Computed values

PBE run on In3AsSb2 [Imm2], (100) surface, 4.6 Å film finished: ionization potential = 4.90 eV
PBE run on MnP-type IrSi [#62], substitutional Ga on the Si site (GaSi), 1 in 16 finished: N(E) within ~0.4 eV of E_F = 0.379 states/eV per atom